First-principles data

Pd$_4$VZr$_2$As$_4$ (space group Pm, No. 6) | r2SCAN | nearest neighbours (Pd–As): 2.47 Å | nearest neighbours (V–As): 2.49 Å | nearest neighbours (Zr–As): 2.75 Å
Al$_5$Ni$_2$Hf$_4$ (space group P2/m, No. 10) | r2SCAN | nearest neighbours (Ni–Ni): 2.50 Å | nearest neighbours (Hf–Ni): 2.58 Å | nearest neighbours (Ni–Al): 2.58 Å | nearest neighbours (Al–Al): 2.69 Å
EuPd2Sn2 (space group P4/nmm) | r2SCAN | nearest neighbours (Pd–Sn): 2.63 Å | nearest neighbours (Eu–Sn): 3.50 Å
Ca4HgCdPb2 (space group R-3m) | r2SCAN | nearest neighbours (Ca–Hg): 3.30 Å | nearest neighbours (Ca–Pb): 3.32 Å | nearest neighbours (Ca–Cd): 3.35 Å
Cs2RbHg2Br7 (space group I4/mmm) | r2SCAN+rVV10 | nearest neighbours (Hg–Br): 2.72 Å | nearest neighbours (Cs–Br): 3.58 Å | nearest neighbours (Rb–Br): 3.77 Å
LaZn7Al5 (space group Imm2) | r2SCAN | nearest neighbours (Zn–Zn): 2.53 Å | nearest neighbours (Zn–Al): 2.60 Å | nearest neighbours (Al–Al): 2.68 Å | nearest neighbours (La–Zn): 3.11 Å
PdNi$_2$Cr (space group P4/mmm, No. 123) | r2SCAN | nearest neighbours (Cr–Ni): 2.59 Å | nearest neighbours (Ni–Pd): 2.59 Å
LaMgCoGe2 (space group I-4m2) | r2SCAN | nearest neighbours (Co–Ge): 2.57 Å | nearest neighbours (Ge–Ge): 2.57 Å | nearest neighbours (Mg–Ge): 2.57 Å | nearest neighbours (La–Ge): 3.27 Å
Hf2RhIr (space group Pmmn) | r2SCAN | nearest neighbours (Hf–Rh): 2.74 Å | nearest neighbours (Hf–Ir): 2.79 Å
RhY$_4$ (space group I4$_1$/amd, No. 141) | r2SCAN | nearest neighbours (Y–Rh): 2.65 Å
AlRu$_2$LaC (space group Cmcm, No. 63) | r2SCAN | nearest neighbours (Ru–C): 1.87 Å | nearest neighbours (Ru–Al): 2.57 Å | nearest neighbours (La–C): 2.81 Å
Al$_2$PtMg$_3$Y$_3$ (space group P$\bar{6}$2m, No. 189) | r2SCAN | nearest neighbours (Mg–Pt): 2.79 Å | nearest neighbours (Mg–Al): 2.89 Å | nearest neighbours (Y–Pt): 3.00 Å
Am$_5$CeN$_6$ (space group C2/m, No. 12) | r2SCAN | nearest neighbours (Ce–N): 2.49 Å | nearest neighbours (Am–N): 2.50 Å
VPdSrO$_5$ (space group P$\bar{1}$, No. 2) | r2SCAN | nearest neighbours (V–O): 1.67 Å | nearest neighbours (Pd–O): 1.89 Å | nearest neighbours (Sr–O): 2.52 Å
Pb$_8$CdK$_6$ (space group C2/m, No. 12) | r2SCAN | nearest neighbours (Pb–Pb): 3.04 Å | nearest neighbours (Cd–Pb): 3.10 Å | nearest neighbours (K–Pb): 3.46 Å | nearest neighbours (K–K): 3.79 Å
Y$_3$AsTe$_2$ (space group Immm, No. 71) | r2SCAN+rVV10 | nearest neighbours (Y–As): 2.82 Å | nearest neighbours (Y–Te): 3.03 Å
Pb2Nb2O3(SeO3)4 (space group C2/c) | r2SCAN | nearest neighbours (Se–O): 1.67 Å | nearest neighbours (Nb–O): 1.80 Å | nearest neighbours (Pb–O): 2.40 Å
Ga$_4$Pt$_3$TiY$_2$ (space group P$\bar{4}$m2, No. 115) | r2SCAN | nearest neighbours (Pt–Ga): 2.47 Å | nearest neighbours (Ti–Ga): 2.61 Å | nearest neighbours (Y–Ga): 3.09 Å
ordered Ta$_{0.5}$Nb$_{0.5}$Mo$_3$ (space group P4/mmm, No. 123) | r2SCAN | nearest neighbours (Mo–Mo): 2.75 Å | nearest neighbours (Nb–Mo): 2.75 Å | nearest neighbours (Ta–Mo): 2.76 Å
NpGa$_2$PbBr$_8$ (space group P2/m, No. 10) | r2SCAN+rVV10 | nearest neighbours (Np–Br): 2.71 Å | nearest neighbours (Ga–Br): 2.85 Å | nearest neighbours (Pb–Br): 2.99 Å
HoNi4P2 (space group P42/mnm) | r2SCAN | nearest neighbours (Ni–P): 2.29 Å | nearest neighbours (Ho–P): 2.78 Å
NaLiSr2H6 (space group Fm-3m) | r2SCAN | nearest neighbours (Li–H): 1.87 Å | nearest neighbours (Na–H): 2.07 Å | nearest neighbours (Sr–H): 2.79 Å
ordered YNi$_2$Sn$_{0.5}$Ge$_{1.5}$ (space group P$\bar{4}$m2, No. 115) | r2SCAN | nearest neighbours (Ni–Ge): 2.32 Å | nearest neighbours (Ni–Sn): 2.48 Å | nearest neighbours (Y–Ge): 3.10 Å
TaV2Te6 (space group C2/m) | r2SCAN+rVV10 | nearest neighbours (V–Te): 2.65 Å | nearest neighbours (Ta–Te): 2.75 Å